Computed values

According to LAK on r2SCAN geometries, an H atom (neighbours Zn at 1.74 Å (which has 4 O); nearest O at 2.22 and 2.39 Å) with the most spin in its sphere at interstitial H (charge 0; as H on metal; nearest metals Zn at 1.7 Å, Zn at 2.3 Å, Zn at 2.9 Å, Ga at 3.1 Å and In at 3.4 Å) in amorphous InGaZnO4 of low density (5.24 g/cm³) (remark: a learned potential made the glass; this form is never the stable one in HSE06) has a local s spin magnetization inside the PAW sphere of 0.273 electrons. According to r2SCAN+rVV10, the band of the rock of CH3 bonded to Si (mixed with the antisymmetric Si-C stretch of CH3 bonded to Si; the 2nd highest in wavenumber of 3 such; 2 modes per cell) at the reacting site after the step SiMe3(NMe2) → SiMe3* + NMe2* on (-111)-oriented monoclinic HfO$_{2}$ with a bare surface (simulation cell of 1.3 nm²) (remark: not checked against measurements; the product may have lower forms) has a per-cell infrared absorption intensity for light polarized normal to the surface of 0.6 km/mol. At the HSE06 level, N replacing Sb in B3 AlSb (remark: a charge may not be stable; spin-orbit coupling matters here, and is left out) shows a (1-/2-) level relative to the valence band maximum of 1.62 eV and a (1-/2-) level's depth below the conduction band minimum of 0.13 eV. According to rev-vdW-DF2//PBE0-D3(BJ), the gas-phase reaction PF3 → PF2 + F has a ΔH_298K of reaction of 557.1 kJ/mol. At the RPBE//rev-vdW-DF2 level, the reaction Ru(acac)2(CO)2* + H* → Ru(acac)(CO)2* + Hacac* on Ru(10-15) (Hacac: acetylacetone (enol), acac: acetylacetonate) (remark: a lower path, on which other bonds change too, may exist; only an estimate, as no saddle converged) shows an activation energy relative to the separately adsorbed reactants of 0.61 eV. According to r2SCAN+rVV10, the etch step (*N)3SiF + HF(g) + H2O(g) → (*N)2SiF2 + *NH + H2O(g) (HF breaking the Si-N back bond, with H2O as the proton's relay) on amorphous Si$_{3}$N$_{4}$ surface with 4.3 F/nm² and 4.3 NH/nm² (1.16 nm² slab cell, reaction at the Si with starting bonds of 1.58 Å to F and 1.73, 1.77 and 1.80 Å to N, of which the 1.77 Å one is cleaved) (remark: one patch of a glass that a learned potential made; one site of one small amorphous model; the surface is metastable, as it has a lower form) has a vacuum-aligned HOMO level of the starting slab of -6.24 eV, a lowest unoccupied level of the slab relative to the vacuum level before reaction of -2.20 eV, a transition-state shift in the cell's outward dipole moment, referenced to the surface before the step of 0.29 e Å and a Hirshfeld (stockholder) charge of the reacting nitrogen atom in the activated complex of -0.30 e. At the PBEsol on HSE06 geometries level, the As-O pair ($\mathrm{As_{Si}}$–$\mathrm{O_{C}}$) in 4H-SiC (4H polytype, charge +2, spin 1/2, on the hexagonal site of C and the quasi-cubic site of Si, about Cs symmetry, nucleus: Si with 4 C at 1.86 to 1.89 Å, 2.97 Å from the atom with the most spin, mean of 2 alike) (remark: the isotropic part lacks core polarization) shows an isotropic HFCC of ²⁹Si of -28.9 MHz and a silicon-29 dipolar hyperfine coupling constant (A∥ − A$_{iso}$)/2 of -3.12 MHz. According to r²SCAN, the Al-Ga pair ($\mathrm{Al_{Ga}}$–$\mathrm{Ga_{i}}$) in β-Ga$_{2}$O$_{3}$ (q = +3, 4-fold coordinated Ga site, host Ga–O bond lengths 1.84–1.87 Å) has a Bader charge of one O atom 1.3 Å from the defect center of -1.42 e, a Bader charge of one Ga atom 1.5 Å from the defect center of 1.86 e, an average Bader charge of 2 O atoms 1.9 Å from the defect center of -1.42 e, a Bader charge of one O atom 2.2 Å from the defect center of -1.26 e, a Bader charge of one Ga atom 3.0 Å from the defect center of 1.91 e and an average Bader charge of 2 O atoms 3.0 Å from the defect center of -1.30 e. At the PBEsol level, atomic nitrogen adsorbed on the (111) surface of Cu (space group Fm-3m) (N in a mid-terrace hcp site on unreconstructed vicinal (332), coordinated to 3 terrace Cu, close-packed B-type steps (triangular microfacet), terrace width 11.7 Å, one N per 7.6 Å of step) (remark: not checked against measurements) shows an energy relative to the most stable terrace site of 0.09 eV. At the optB88-vdW//rev-vdW-DF2 level, SiHI_ads → SiH_ads + I_ads on silicon-terminated NbSi$_{2}$(10-12) (remark: the same calculation in rev-vdW-DF2 missed its lab check; the saddle is mainly another motion than the bond's breaking) shows a forward activation barrier from the adsorbed reactant of 0.43 eV. According to PBE0-D3(BJ)//ωB97X-D3(BJ), the gas-phase dissociative ionization e⁻ + GaH2(NMe2) → GaH2 + NMe2⁺ + 2 e⁻ (remark: not checked against measurements; a ground state's spin is unsure; the ion is taken intact, though it has a lower isomer) has a thermodynamic threshold energy at 0 K of 11.98 eV. At the HSE06 level, the polar Pca2₁ phase of HfO$_{2}$ with 12.5 cat.% Al and compensating vacancies on 3.12% of O sites (at zero stress, single quasirandom Hf$_{28}$Al$_{4}$O$_{62}$ supercell without domain walls, tensor axes: 1 long axis, 3 along P (P = 0 in fluorite)) (remark: not checked against measurements; a more distorted form of the stress-free polar phase is lower; uncertain, as one strain is very soft) shows a piezoelectric modulus d$_{33}$ of -6.7 pm/V, a piezoelectric modulus d$_{31}$ of -11.4 pm/V, a piezoelectric modulus d$_{32}$ of 2.2 pm/V, a piezoelectric modulus d$_{15}$ of -5.6 pm/V and a piezoelectric modulus d$_{24}$ of 2.4 pm/V.